AlB2-type TaB2 (P6/mmm), dilute Cr solute by r²SCAN (remark: it replaces Ta; with a chemical potential of -1.32 eV for the replaced atom) => solution energy relative to the elemental solute -0.63 eV
Pd2Sb2Sr (P4/nmm), dilute solid solution of gallium by r²SCAN (remark: it replaces Sb; with a chemical potential of -0.63 eV for the replaced atom) => solution energy relative to the elemental solute -0.61 eV
MoRu3 (P-6m2), dilute solid solution of scandium by r²SCAN (remark: it replaces Ru; with a chemical potential of -0.04 eV for the replaced atom) => solution energy relative to the elemental solute -0.66 eV
orthorhombic CoSe2 (Pnnm), dilute solid solution of aluminum by r²SCAN (remark: it replaces Co; with a chemical potential of -1.01 eV for the replaced atom) => solution energy relative to the elemental solute -1.54 eV
B2 CoGa, dilute solid solution of aluminum by r²SCAN (remark: it replaces Ga; with a chemical potential of -0.38 eV for the replaced atom) => solution energy relative to the elemental solute -1.09 eV
Bi3Ni (Pnma), dilute solid solution of manganese by r2SCAN+rVV10 (remark: it replaces Bi; with a chemical potential of 0.0 eV for the replaced atom) => solution energy relative to the elemental solute 0.13 eV
gamma AlTi, dilute solid solution of silver by r²SCAN (remark: it replaces Al; with a chemical potential of -0.74 eV for the replaced atom) => solution energy relative to the elemental solute 0.15 eV
hexagonal Sb2Te, dilute solid solution of strontium by r2SCAN+rVV10 (remark: it replaces Sb; with a chemical potential of 0.0 eV for the replaced atom) => solution energy relative to the elemental solute -3.35 eV
B20 CrSi, dilute solid solution of antimony by r²SCAN (remark: it replaces Si; with a chemical potential of -0.33 eV for the replaced atom) => solution energy relative to the elemental solute 1.47 eV
L12 FeNi3 (Pm-3m), dilute solid solution of antimony by r²SCAN (remark: it replaces Fe; with a chemical potential of -0.51 eV for the replaced atom) => solution energy relative to the elemental solute 0.10 eV
EuZn2Ge2 (P4/nmm), dilute P solute by r²SCAN (remark: it replaces Ge; with a chemical potential of -0.06 eV for the replaced atom) => solution energy relative to the elemental solute -0.51 eV
bcc Nb, dilute solid solution of tungsten by r²SCAN (remark: it replaces Nb) => solution energy relative to the elemental solute -0.04 eV, solution energy referenced to the solute chemical potential at saturation 0.08 eV, ΔV on adding the solute -2.6 Å³ per solute atom, vacancy–solute binding energy at the most strongly binding neighbor site 0.09 eV
orthorhombic GePd, dilute solid solution of gallium by r²SCAN (remark: it replaces Ge; with a chemical potential of -0.11 eV for the replaced atom) => solution energy relative to the elemental solute -0.65 eV
β-Mn-type Al2CMo3, dilute solid solution of copper by r²SCAN (remark: it replaces Al; with a chemical potential of -0.44 eV for the replaced atom) => solution energy relative to the elemental solute -0.50 eV
AsCoNb (Pnma), dilute solid solution of tin by r²SCAN (remark: it replaces As; with a chemical potential of -1.25 eV for the replaced atom) => solution energy relative to the elemental solute 0.55 eV
orthorhombic PtSi (Pnma), dilute solid solution of yttrium by r²SCAN (remark: it replaces Si; with a chemical potential of -0.44 eV for the replaced atom) => solution energy relative to the elemental solute -0.69 eV